Q: What does PBEsol give for BaP3 [C2/m] (carriers: electrons, per-atom: 0.1)?
A: The superconducting T_c for n-type doping of 0.1 electrons/atom is 8.0 K, the T_c (anisotropic, 0.1 e⁻/atom doping) is 8.5 K, the λ at an electron doping of 0.1 e/atom is 0.78 and the logarithmic average phonon frequency ω_log at a doping of 0.1 electrons per atom is 16.3 meV.

Task: estimate the PBEsol result for 2H beta-GaSe (carriers: electrons, per-atom: 0.1).
Answer: superconducting T_c for n-type doping of 0.1 electrons/atom 8.8 K, T_c (anisotropic, 0.1 e⁻/atom doping) 8.9 K, λ at an electron doping of 0.1 e/atom 1.27 and logarithmic average phonon frequency ω_log at a doping of 0.1 electrons per atom 7.6 meV